First-principles data

When non-polar orthorhombic (Pbcn) Hf0.5Zr0.5O2 with N on 3.12% of the anion sites and F on 3.12% of the anion sites (zero pressure, one Hf<sub>16</sub>Zr<sub>16</sub>O<sub>60</sub>N<sub>2</sub>F<sub>2</sub> SQS) is calculated with r²SCAN+rVV10, the crystal volume per cation-sublattice site is 36.60 Å3.
When polar orthorhombic (Pca21) HfO<sub>2</sub> with Ce on 6.25% of the cation sites ((001) epitaxial film, biaxial strain of +1%, alloy modelled by one Hf<sub>30</sub>Ce<sub>2</sub>O<sub>64</sub> SQS, spatially uniform switching via a tetragonal structure) is calculated with r²SCAN+rVV10 (remark: the tetragonal structure is distorted), the cell volume per cation at the saddle point is 34.24 Å3 and the computed energy gap (at the transition state) is 2.53 eV.
We ran r²SCAN+rVV10 on polar orthorhombic (Pca21) HfO2 with Gd on 6.25% of the cation sites and compensating vacancies on 1.56% of the O sites (clamped to the polar phase's (001) plane at -2% biaxial strain, in its own lowest orientation, one quasi-random Hf30Gd2O63 cell) and found that its crystal volume per cation-sublattice site is 33.47 Å3 and its mean biaxial stress (tension positive) is -1.0 GPa.
We ran r²SCAN+rVV10 on polar Pca2₁ ZrO<sub>2</sub> containing In on 6.25% of cation sites together with compensating O-site vacancies on 1.56% of O sites (epitaxially strained to the (001) plane of the polar phase at +2% biaxial strain, in its own lowest-energy orientation, single Zr<sub>30</sub>In<sub>2</sub>O<sub>63</sub> SQS) and found that its crystal volume per cation-sublattice site is 34.80 Å3 and its mean biaxial stress (tension positive) is 5.8 GPa.
We ran r²SCAN+rVV10 on antipolar Pbca-ZrO<sub>2</sub> with 3.12% O-site vacancies that are not charge-compensated (epitaxially constrained to the polar phase's -2% biaxially strained (001) plane, in its own most stable orientation, Zr<sub>32</sub>O<sub>62</sub> cell) and found that its crystal volume per cation-sublattice site is 33.69 Å3 and its mean biaxial stress (tension positive) is 1.2 GPa.
We ran r²SCAN+rVV10 on polar orthorhombic ZrO<sub>2</sub> (No. 29) with Al on 12.5% of cation sites, filling adjacent cation planes perpendicular to the b axis one after another, and compensating vacancies on 3.12% of O sites (unclamped Zr<sub>28</sub>Al<sub>4</sub>O<sub>62</sub> supercell, homogeneous polarization inversion via centrosymmetric Pbcm, O shifting across the cation planes) (remark: the polar phase is strongly distorted; includes an atom's hop to another site) and found that its cell volume per cation at the saddle point is 32.43 Å3 and its computed energy gap (at the transition state) is 3.94 eV.
We ran r²SCAN+rVV10 on wurtzite ZnO with Y on 8.33% of the cation sites and compensating vacancies on 4.17% of the cation sites (stress-free, one quasi-random Zn42Y4O48 cell, uniform polarization reversal through the layered hexagonal structure) and found that its cell volume per cation at the saddle point is 23.04 Å3, its (c/a)_TS is 1.297 and its computed energy gap (at the transition state) is 1.44 eV.
When polar Pca2₁ ZrO<sub>2</sub> containing La on 6.25% of cation sites together with compensating O-site vacancies on 1.56% of O sites ((001) thin film, in-plane biaxial strain 0%, one Zr<sub>30</sub>La<sub>2</sub>O<sub>63</sub> quasirandom supercell, homogeneous ferroelectric switching along the polar/spacer layer-exchange path) is calculated with r²SCAN+rVV10, the cell volume per cation at the saddle point is 34.59 Å3 and the computed energy gap (at the transition state) is 4.03 eV.
We ran r²SCAN+rVV10 on (Li, P)-codoped GaN in the rocksalt structure (8.33% and 8.33% of cation sites, respectively) (zero pressure, one Ga<sub>40</sub>Li<sub>4</sub>P<sub>4</sub>N<sub>48</sub> SQS) and found that its crystal volume per cation-sublattice site is 18.92 Å3.
When (Ca, Ge)-codoped GaN in the rocksalt structure (25% and 25% of cation sites, respectively) (zero pressure, one Ga<sub>24</sub>Ca<sub>12</sub>Ge<sub>12</sub>N<sub>48</sub> SQS) is calculated with r²SCAN+rVV10, the crystal volume per cation-sublattice site is 22.06 Å3.
When wurtzite ZnO doped with Al (4.17% of cation sites), charge-compensated by cation vacancies (2.08% of cation sites) (zero external stress, single Zn<sub>45</sub>Al<sub>2</sub>O<sub>48</sub> SQS cell, lowest-lying free (unconstrained) switching path found, 48-f.u. cell) is calculated with r²SCAN+rVV10, the cell volume per cation at the saddle point is 23.68 Å3, the (c/a)_TS is 1.603 and the computed energy gap (at the transition state) is 1.27 eV.
We ran r²SCAN+rVV10 on (B, La)-codoped AlN in the rocksalt structure (8.33% and 8.33% of cation sites, respectively) (zero pressure, one Al<sub>40</sub>B<sub>4</sub>La<sub>4</sub>N<sub>48</sub> SQS) and found that its crystal volume per cation-sublattice site is 18.73 Å3.
When (La, W)-codoped t-ZrO<sub>2</sub> (P42/nmc) with dopants on 12.5% and 6.25% of cation sites, respectively (zero pressure, one Zr<sub>26</sub>La<sub>4</sub>W<sub>2</sub>O<sub>64</sub> SQS) is calculated with r²SCAN+rVV10 (remark: the tetragonal cell is distorted, and is tetragonal only on average), the crystal volume per cation-sublattice site is 35.28 Å3.
We ran r²SCAN+rVV10 on magnesium and tungsten co-doped GaN, hexagonal BN-like polymorph with planarity enforced, 6.25% and 2.08% of cation sites respectively (zero pressure, one Ga<sub>44</sub>Mg<sub>3</sub>WN<sub>48</sub> SQS) and found that its crystal volume per cation-sublattice site is 22.30 Å3 and its lattice constant ratio (c/a) is 1.406.
We ran r²SCAN+rVV10 on sphalerite-type ZnO with Ge occupying 2.08% of the cation sublattice and compensating vacancies occupying 2.08% of it (zero pressure, one Zn<sub>46</sub>GeO<sub>48</sub> SQS) and found that its crystal volume per cation-sublattice site is 23.38 Å3.
When (Zn, W)-codoped GaN in the rocksalt structure (12.5% and 4.17% of cation sites, respectively) (zero pressure, one Ga<sub>40</sub>Zn<sub>6</sub>W<sub>2</sub>N<sub>48</sub> SQS) is calculated with r²SCAN+rVV10, the crystal volume per cation-sublattice site is 19.06 Å3.
We ran r²SCAN+rVV10 on layered hexagonal (held flat) AlN with Mg on 25% of the cation sites and Hf on 25% of the cation sites, with the dopants confined to every second basal plane (Al<sub>24</sub>Mg<sub>12</sub>Hf<sub>12</sub>N<sub>48</sub> supercell, cell shape and volume relaxed to zero stress) and found that its crystal volume per cation-sublattice site is 22.94 Å3 and its lattice constant ratio (c/a) is 1.247.
We ran r²SCAN+rVV10 on polar Pca2₁ ZrO<sub>2</sub> containing Mg on 6.25% of cation sites together with compensating O-site vacancies on 3.12% of O sites ((001) epitaxial film, biaxial strain of +2%, alloy modelled by one Zr<sub>30</sub>Mg<sub>2</sub>O<sub>62</sub> SQS, spatially uniform switching via a tetragonal structure) (remark: the tetragonal structure is distorted) and found that its cell volume per cation at the saddle point is 34.79 Å3 and its computed energy gap (at the transition state) is 4.37 eV.
We ran r²SCAN+rVV10 on polar Pca2₁ Hf<sub>0.5</sub>Zr<sub>0.5</sub>O<sub>2</sub> containing Ba on 6.25% of cation sites together with compensating O-site vacancies on 3.12% of O sites ((111) layer, +2% biaxial strain, one quasi-random Hf<sub>15</sub>Zr<sub>15</sub>Ba<sub>2</sub>O<sub>62</sub> structure, lowest polarization-inversion path found with no constraint on the path, 32 formula units) (remark: the polar phase is strongly distorted) and found that its cell volume per cation at the saddle point is 35.03 Å3 and its computed energy gap (at the transition state) is 4.18 eV.
When wurtzite AlN doped with Hf (6.25% of cation sites), charge-compensated by cation vacancies (2.08% of cation sites) ((0001) layer, -3% biaxial strain, one quasi-random Al<sub>44</sub>Hf<sub>3</sub>N<sub>48</sub> structure, lowest polarization-inversion path found with no constraint on the path, 48 formula units) is calculated with r²SCAN+rVV10, the cell volume per cation at the saddle point is 20.84 Å3, the (c/a)_TS is 1.706 and the computed energy gap (at the transition state) is 2.65 eV.
We ran r²SCAN+rVV10 on calcium and titanium co-doped Al<sub>0.67</sub>Sc<sub>0.33</sub>N, hexagonal BN-like polymorph with planarity enforced, 8.33% and 8.33% of cation sites respectively (zero pressure, one Al<sub>24</sub>Sc<sub>16</sub>Ti<sub>4</sub>Ca<sub>4</sub>N<sub>48</sub> SQS) and found that its crystal volume per cation-sublattice site is 23.13 Å3 and its lattice constant ratio (c/a) is 1.245.
When rock salt GaN with Mg on 25% of the cation sites and W on 8.33% of the cation sites (stress-free, one quasi-random Ga32Mg12W4N48 cell) is calculated with r²SCAN+rVV10, the crystal volume per cation-sublattice site is 19.36 Å3.
We ran r²SCAN+rVV10 on wurtzite GaN doped with 8.33% Cr on the cation sites (zero external stress, single Ga<sub>44</sub>Cr<sub>4</sub>N<sub>48</sub> SQS cell, lowest-lying free (unconstrained) switching path found, 48-f.u. cell) and found that its cell volume per cation at the saddle point is 23.24 Å3, its (c/a)_TS is 1.632 and its computed energy gap (at the transition state) is 0.52 eV.
We ran r²SCAN+rVV10 on polar Pca2₁ HfO<sub>2</sub> containing Ba on 6.25% of cation sites together with compensating O-site vacancies on 3.12% of O sites (ε = -2% (biaxial), (111) film, Hf<sub>30</sub>Ba<sub>2</sub>O<sub>62</sub> SQS supercell, uniform P reversal, oxygen moving across the cation planes via a Pbcm structure) and found that its cell volume per cation at the saddle point is 32.79 Å3 and its computed energy gap (at the transition state) is 4.08 eV.
When tetragonal (P42/nmc) Hf0.5Zr0.5O2 with Ag on 6.25% of the cation sites and compensating vacancies on 4.69% of the O sites (stress-free, one quasi-random Hf15Zr15Ag2O61 cell) is calculated with r²SCAN+rVV10 (remark: the tetragonal cell is distorted, and is tetragonal only on average), the crystal volume per cation-sublattice site is 33.54 Å3.
When wurtzite Al<sub>0.75</sub>Sc<sub>0.25</sub>N with 2.08% of the anions replaced by P (σ = 0, Al<sub>36</sub>Sc<sub>12</sub>PN<sub>47</sub> SQS (one configuration), homogeneous P reversal, wurtzite → h-BN-like → inverted wurtzite) is calculated with r²SCAN+rVV10, the cell volume per cation at the saddle point is 21.60 Å3, the (c/a)_TS is 1.273 and the computed energy gap (at the transition state) is 1.86 eV.
We ran r²SCAN+rVV10 on polar Pca2₁ ZrO<sub>2</sub> containing Nd on 6.25% of cation sites together with compensating O-site vacancies on 1.56% of O sites ((111) epitaxial film, biaxial strain of -2%, alloy modelled by one Zr<sub>30</sub>Nd<sub>2</sub>O<sub>63</sub> SQS, spatially uniform switching via a tetragonal structure) (remark: 4f levels left out) and found that its cell volume per cation at the saddle point is 33.97 Å3 and its computed energy gap (at the transition state) is 3.92 eV.
When wurtzite-type AlN with calcium substituted on 8.33% and hafnium on 8.33% of the cation sites ((0001) film, 0% biaxial strain, Al<sub>40</sub>Ca<sub>4</sub>Hf<sub>4</sub>N<sub>48</sub> SQS cell, homogeneous polarization switching via the h-BN-like structure) is calculated with r²SCAN+rVV10, the cell volume per cation at the saddle point is 20.17 Å3, the (c/a)_TS is 1.418 and the computed energy gap (at the transition state) is 2.20 eV.
We ran r²SCAN+rVV10 on polar Pca2₁ Hf<sub>0.25</sub>Zr<sub>0.75</sub>O<sub>2</sub> containing Sr on 3.12% of cation sites together with compensating O-site vacancies on 1.56% of O sites (zero stress, one Zr<sub>24</sub>Hf<sub>7</sub>SrO<sub>63</sub> SQS supercell, coherent switching path through the t-phase) and found that its cell volume per cation at the saddle point is 34.07 Å3 and its computed energy gap (at the transition state) is 4.22 eV.
We ran r²SCAN+rVV10 on polar orthorhombic (Pca21) HfO<sub>2</sub> with Sn on 6.25% of the cation sites (ε = -2% (biaxial), (111) film, Hf<sub>30</sub>Sn<sub>2</sub>O<sub>64</sub> SQS supercell, uniform P reversal, oxygen moving across the cation planes via a Pbcm structure) and found that its cell volume per cation at the saddle point is 31.81 Å3 and its computed energy gap (at the transition state) is 4.63 eV.
When orthorhombic antipolar HfO<sub>2</sub> (space group No. 61, Pbca) containing lanthanum on 6.25% and phosphorus on 6.25% of its cation sites (zero pressure, one Hf<sub>28</sub>La<sub>2</sub>P<sub>2</sub>O<sub>64</sub> SQS) is calculated with r²SCAN+rVV10, the crystal volume per cation-sublattice site is 34.06 Å3.
We ran r²SCAN+rVV10 on antipolar orthorhombic (Pbca) HfO<sub>2</sub> doped with 3.12 cat.% Be, charge-compensated by oxygen vacancies on 1.56% of the O sites (epitaxially strained to the (111) plane of the polar phase at +2% biaxial strain, in its own lowest-energy orientation, single Hf<sub>31</sub>BeO<sub>63</sub> SQS) and found that its crystal volume per cation-sublattice site is 33.75 Å3 and its mean biaxial stress (tension positive) is 8.2 GPa.